compound & space group & case & lab value & method & remark & result \\
\hline
Ru3Ta & Pm-3m & - & - & LDA & - & electronic DOS in a window of about ±0.2 eV centered on the Fermi energy 1.058 states/eV per atom; ⟨v_F⟩ 5.057 10⁵ m/s \\
VTi2CN2 & P3m1 & - & - & PBE & - & E_form -1.28 eV/atom \\
NaCdSb & Pnma & +2.4% biaxial strain in the (100) plane & - & SevenNet-0 (machine-learned potential) & - & strain energy E_s 4.357 meV/atom; average in-plane stress (tensile positive) 1.056 GPa \\
BaSrTi2O6 & Fm-3m & - & - & PBEsol & doubtful & hole effective mass (harmonic mean over directions) 1.133 m_0 \\
CdHgZnS3 & P3m1 & -2.4% biaxial strain in the (0001) plane & - & Stillinger-Weber (force field) & without LO-TO splitting & maximum zone-center phonon frequency (no LO-TO splitting) 454 cm-1 \\
Co3NiGeSi3 & Pm & - & - & LDA & - & electronic DOS in a window of about ±0.2 eV centered on the Fermi energy 0.441 states/eV per atom \\
GeBi2Se2Te2 & - & sheet, +2% uniaxial strain in its plane, at right angles to a shortest lattice vector & - & r2SCAN & doubtful & conduction band minimum below the vacuum level 4.58 eV \\
InGaTe2 & I4/mcm & +1.2% biaxial strain in the (001) plane & - & PBE & - & average volume per atom 32.3 Å^3/atom \\
SnGeSTe & Cm & - & - & PBEsol & doubtful: this method may have relaxed the cell to another structure than the given one & computed band gap 0.18 eV \\
Cu3Ni & Pmmm & -1.2% isotropic strain within the (001) plane & - & PBE & - & cell parameter a 2.519 Å; unit-cell parameter b 3.534 Å; unit cell dimension c 5.170 Å; density 8.995 g/cm3; average nearest-neighbor distance 2.516 Å; shortest Cu nearest-neighbour distance 2.515 Å \\
ZnPbSSe & P3m1 & +3% uniaxial strain parallel to [0001] & - & HSE06@PBE & - & computed smallest valence-to-conduction band gap at the same k-point 1.211 eV \\
BaCaMn2O6 & P4/mmm & +0.5% biaxial strain in the (001) plane & - & PBE & not the ground state & lattice strain perpendicular to the (001) planes -0.360 % \\
TaYO4 & P-4m2 & - & TaYO4 (M fergusonite (monoclinic)): highest zone-centre phonon 825 cm⁻¹ (Raman-active modes only, Raman spectroscopy) & SevenNet-l3i5+D3(BJ) (machine-learned potential) & without LO-TO splitting & maximum zone-center phonon frequency (no LO-TO splitting) 672 cm-1 \\
CuPt-ordered AlGaAs2 & R3m & - & - & GLLB-SC & - & hole effective mass (harmonic mean over directions) 0.181 m_0 \\
V2Ti3Ge3 & P63/mcm & +1.6% uniaxial strain parallel to [0001] & - & r2SCAN & - & electronic DOS in a window of about ±0.4 eV centered on the Fermi energy 0.685 states/eV per atom; strain energy E_s 3.820 meV/atom; axial stress under uniaxial loading (tensile positive) 5.167 GPa \\
MgCaNF & I-4m2 & - & - & r2SCAN & - & CBM effective mass 0.29 m_0 \\
Nb2Sc & P63/mmc & - & - & PBEsol & - & electronic DOS in a window of about ±0.2 eV centered on the Fermi energy 1.168 states/eV per atom \\
ZnMgSe2 & R3m & under an applied pressure of 1.5 GPa & - & r2SCAN & - & average volume per atom 23.8 Å^3/atom \\
PtRu4 & P-3m1 & -3% isotropic strain within the (0001) plane & - & r2SCAN & - & computed band gap 0.00 eV \\
Zr2Cd2P3Cl3 & C2/m & +1% uniaxial strain parallel to [001] & - & PET-OMAD-S+D3(BJ) (machine-learned potential) & - & strain energy E_s 0.681 meV/atom; axial stress under uniaxial loading (tensile positive) 0.952 GPa \\
Zr6CN3 & R3 & +0.75% uniaxial strain parallel to [0001] & - & r2SCAN & - & cell parameter a 5.665 Å; unit cell dimension c 15.95 Å; density 6.759 g/cm3; average nearest-neighbor distance 2.279 Å; shortest C nearest-neighbour distance 2.292 Å; longest C–X distance (X = first-shell neighbor) 2.330 Å \\
Ga5As3Sb2 & Cm & -1.2% isotropic strain within the (001) plane & - & PBEsol & - & longest Sb–X distance (X = first-shell neighbor) 2.629 Å; lattice strain perpendicular to the (001) planes 0.872 % \\
Sn4GeS5Se5 & P3m1 & -4.5% isotropic strain within the (0001) plane & - & PET-OMat-S+D3(BJ) (machine-learned potential) & - & average volume per atom 22.5 Å^3/atom \\
BiLi3Te3 & R3c & - & - & PET-MAD-S 1.6+D3(BJ) (machine-learned potential) & without LO-TO splitting & maximum zone-center phonon frequency (no LO-TO splitting) 361 cm-1 \\